Compound  Symmetry  Theory  Result
AgZn2  Fd-3m, No. 227  r²SCAN  electric field gradient Vzz at Ag 0.00 ×10²¹ V/m²; electric field gradient Vzz at Zn -3.89 ×10²¹ V/m²; zinc electric field gradient (EFG) asymmetry parameter 0.00; absolute value of the nuclear quadrupole coupling constant of zinc 11.5 MHz; position of the highest-frequency peak in the zinc NQR spectrum 3.44 MHz
Zr4GeC3  P6_3/mmc, No. 194  r²SCAN  electric field gradient Vzz at Ge -21.1 ×10²¹ V/m²; germanium electric field gradient (EFG) asymmetry parameter 0.00; absolute value of the nuclear quadrupole coupling constant of germanium 100 MHz; position of the highest-frequency peak in the germanium NQR spectrum 16.7 MHz
BaMgPdAl  R3m, No. 160  r²SCAN  electric field gradient Vzz at Al 3.55 ×10²¹ V/m²; aluminum electric field gradient (EFG) asymmetry parameter 0.00; absolute value of the nuclear quadrupole coupling constant of aluminum 12.6 MHz; position of the highest-frequency peak in the aluminum NQR spectrum 3.77 MHz
C13H11ClO3S  P-1, No. 2  r2SCAN+rVV10  electric field gradient Vzz at S 8.30 ×10²¹ V/m²; sulfur electric field gradient (EFG) asymmetry parameter 0.13; absolute value of the nuclear quadrupole coupling constant of sulfur 13.9 MHz; position of the highest-frequency peak in the sulfur NQR spectrum 6.98 MHz; electric field gradient Vzz at Cl 35.8 ×10²¹ V/m²; chlorine electric field gradient (EFG) asymmetry parameter 0.13
WNiPd4  C2/c, No. 15  r²SCAN  electric field gradient Vzz at W 8.18 ×10²¹ V/m²; tungsten electric field gradient (EFG) asymmetry parameter 0.34; electric field gradient Vzz at Ni 4.05 ×10²¹ V/m²; nickel electric field gradient (EFG) asymmetry parameter 0.18; absolute value of the nuclear quadrupole coupling constant of nickel 15.9 MHz; position of the highest-frequency peak in the nickel NQR spectrum 7.97 MHz
KPb2MoF8  P2/m, No. 10  r2SCAN+U  electric field gradient Vzz at Mo -3.69 ×10²¹ V/m²; molybdenum electric field gradient (EFG) asymmetry parameter 0.71; absolute value of the nuclear quadrupole coupling constant of molybdenum 1.96 MHz; position of the highest-frequency peak in the molybdenum NQR spectrum 0.545 MHz
K2UO2Se2  C2/m  r²SCAN  electric field gradient Vzz at K 0.22 ×10²¹ V/m²; potassium electric field gradient (EFG) asymmetry parameter 0.09; absolute value of the nuclear quadrupole coupling constant of potassium 0.317 MHz; position of the highest-frequency peak in the potassium NQR spectrum 0.159 MHz; electric field gradient Vzz at U 42.1 ×10²¹ V/m²; uranium electric field gradient (EFG) asymmetry parameter 0.56
Ba2SrMgIn2  Pmc2_1, No. 26  r²SCAN  electric field gradient Vzz at Sr 3.77 ×10²¹ V/m²; strontium electric field gradient (EFG) asymmetry parameter 0.16; absolute value of the nuclear quadrupole coupling constant of strontium 27.8 MHz; position of the highest-frequency peak in the strontium NQR spectrum 4.63 MHz; electric field gradient Vzz at Mg -0.56 ×10²¹ V/m²; magnesium electric field gradient (EFG) asymmetry parameter 0.53
MgNi5Ga2  I4/mmm, No. 139  r²SCAN  electric field gradient Vzz at Mg 0.43 ×10²¹ V/m²; magnesium electric field gradient (EFG) asymmetry parameter 0.00; absolute value of the nuclear quadrupole coupling constant of magnesium 2.06 MHz; position of the highest-frequency peak in the magnesium NQR spectrum 0.619 MHz; electric field gradient Vzz at Ga -1.83 ×10²¹ V/m²; gallium electric field gradient (EFG) asymmetry parameter 0.00
TlAgHgBr4  P21/m  r2SCAN+rVV10  electric field gradient Vzz at Tl -6.85 ×10²¹ V/m²; thallium electric field gradient (EFG) asymmetry parameter 0.65; electric field gradient Vzz at Ag -7.24 ×10²¹ V/m²; silver electric field gradient (EFG) asymmetry parameter 0.36
C6H4N2O  P21/c  r2SCAN+rVV10  electric field gradient Vzz at O 24.7 ×10²¹ V/m²; oxygen electric field gradient (EFG) asymmetry parameter 0.62; absolute value of the nuclear quadrupole coupling constant of oxygen 15.3 MHz; position of the highest-frequency peak in the oxygen NQR spectrum 4.31 MHz
AlPO4  Cmcm  r²SCAN  electric field gradient Vzz at Al -3.67 ×10²¹ V/m²; aluminum electric field gradient (EFG) asymmetry parameter 0.16; absolute value of the nuclear quadrupole coupling constant of aluminum 13.0 MHz; position of the highest-frequency peak in the aluminum NQR spectrum 3.89 MHz; electric field gradient Vzz at P 1.47 ×10²¹ V/m²; phosphorus electric field gradient (EFG) asymmetry parameter 0.94
Ru2ZrSi  Cmcm  r²SCAN  electric field gradient Vzz at Ru -8.66 ×10²¹ V/m²; ruthenium electric field gradient (EFG) asymmetry parameter 0.78; absolute value of the nuclear quadrupole coupling constant of ruthenium 96.4 MHz; position of the highest-frequency peak in the ruthenium NQR spectrum 26.4 MHz; electric field gradient Vzz at Zr 2.36 ×10²¹ V/m²; zirconium electric field gradient (EFG) asymmetry parameter 0.81
Cs2CeUSe6  Fm-3m, No. 225  r2SCAN+rVV10  electric field gradient Vzz at Cs 0.00 ×10²¹ V/m²; electric field gradient Vzz at Ce 0.00 ×10²¹ V/m²; electric field gradient Vzz at U 0.00 ×10²¹ V/m²; electric field gradient Vzz at Se -1.59 ×10²¹ V/m²; selenium electric field gradient (EFG) asymmetry parameter 0.00
V4SnC2S  P-6m2, No. 187  r²SCAN  electric field gradient Vzz at Sn -27.7 ×10²¹ V/m²; tin electric field gradient (EFG) asymmetry parameter 0.00; electric field gradient Vzz at C 0.44 ×10²¹ V/m²; carbon electric field gradient (EFG) asymmetry parameter 0.00; electric field gradient Vzz at S 1.79 ×10²¹ V/m²; sulfur electric field gradient (EFG) asymmetry parameter 0.00
CaPdZnGe2  I-4m2, No. 119  r²SCAN  electric field gradient Vzz at Ca 0.36 ×10²¹ V/m²; calcium electric field gradient (EFG) asymmetry parameter 0.00; absolute value of the nuclear quadrupole coupling constant of calcium 0.355 MHz; position of the highest-frequency peak in the calcium NQR spectrum 0.076 MHz; electric field gradient Vzz at Zn -0.74 ×10²¹ V/m²; zinc electric field gradient (EFG) asymmetry parameter 0.00